Computed values

At the ωB97M-V/SMD//B3LYP-D4 level, the second intermediate in the aqueous oxidation of the Si-Ge bond of SiF3-Ge(SiH3)3 (a cluster model of SiGe) by peracetic acid (3 further explicit waters, etchant at 1 mol/L, multistep oxidation; at this point: adduct) shows a WBI(Si–Ge_leaving) of 0.76, a charge of the central Si in Knizia's intrinsic atomic orbital scheme of 1.67 e and an IAO charge on the leaving Ge of -0.38 e.
According to ωB97M-V/SMD//B3LYP-D4, the first-formed intermediate in the aqueous reaction of HF2⁻ with the SiGe model cluster Si(OH)2F-GeH3 that breaks the silicon–germanium bond (3 further explicit waters, etchant at 1 mol/L, associative path; at this point: adduct) has a WBI(Si–Ge_leaving) of 0.85, a charge of the central Si in Knizia's intrinsic atomic orbital scheme of 1.63 e and an IAO charge on the leaving Ge of 0.10 e.
According to ωB97M-V/SMD//B3LYP-D4, the second transition state in the aqueous oxidation of the Si-Ge bond of Si(OH)-Ge at a corner of a ten-atom cage cut from silicon and capped with H, as on a (111) face, with Si elsewhere (a cluster model of SiGe) by peracetic acid (3 further explicit waters, etchant at 1 mol/L, multistep oxidation; at this point: Ge-O forms, Si-Ge breaks and O-O breaks) has a WBI(Si–Ge_leaving) of 0.75, a charge of the central Si in Knizia's intrinsic atomic orbital scheme of 0.83 e and an IAO charge on the leaving Ge of 0.02 e.
At the ωB97M-V/SMD//B3LYP-D4 level, the earliest transition state on the aqueous HO2⁻ oxidation path of the Si-Ge bond of the SiGe cluster Si(GeH3)(SiH3)(OH)-GeH3 (3 further explicit waters, etchant at 1 mol/L, multistep oxidation; at this point: Si-O forms) shows a WBI(Si–Ge_leaving) of 0.87, a charge of the central Si in Knizia's intrinsic atomic orbital scheme of 0.67 e, an IAO charge on the leaving Ge of 0.12 e and a bond order (Wiberg) of the nascent Si–O bond of 0.17.